Computed values

Q: What does rev-vdW-DF2 give for the band of the C-C stretch of CH2 bonded to C and Si (mixed with the rock of CH3 bonded to C; C-C stretch of CH3 bonded to C; one mode per cell) at the reacting site after the step Si-H* + Si(nPr)(OMe)3 → Si-Si(nPr)(OMe)2* + MeOH on Si(100)-(2×1), with one H on each dimer atom (1.2 nm² cell) (remark: the product may have lower forms)?
A: The band position (harmonic approximation) is 885 cm-1.

Q: What does rev-vdW-DF2 give for the band of the skeletal bend at CH bonded to two C and Ru (mixed with the antisymmetric Ru-C stretch of CH bonded to two C and Ru; one mode per cell) at the reacting site after the step N-H* + Ru(EtCp)(dmpd) → N-Ru(EtCp)* + Hdmpd (dmpd = 2,4-dimethylpentadienyl) on β-Si3N4(0001) with 6.0 NH2/nm² and 6.0 NH/nm² (in-plane cell area of 1.5 nm²) (remark: such values missed their lab check in r2SCAN+rVV10; the product may have lower forms)?
A: The band position (harmonic approximation) is 556 cm-1.

Task: estimate the r2SCAN+rVV10 result for a gain peak (mostly the C-O stretch of CO bonded to three Rh) in the infrared difference spectrum (after less before, reacting groups only, field normal to the surface, 20 cm-1 line width) of the step Ni(CO)4 → Ni(CO)3* + CO* on bare Rh(111) (1.0 nm² cell) (remark: such values missed their lab check in r2SCAN+rVV10; the product may have lower forms).
Answer: band position (harmonic approximation) 1766 cm-1

Q: What does r2SCAN+rVV10 give for the band of the C-C stretch of CH3 bonded to C (the lower in wavenumber of 2 such; 2 modes per cell) at the reacting site after the step O-SiMe3* + [AlMe2(OiPr)]2 → O-Al2Me3(OiPr)2* + SiMe4 (earlier: SiMe3(NMe2) binds at O-H and loses NMe2 as HNMe2) on α-cristobalite SiO2(101) with 4.9 single silanols per nm² (1.6 nm² cell) (remark: such values missed their lab check in r2SCAN+rVV10; the product may have lower forms)?
A: The harmonic band position averaged over modes with intensities as weights is 852 cm-1 and the harmonic vibrational frequency upon H-to-D isotopic substitution is 738 cm-1.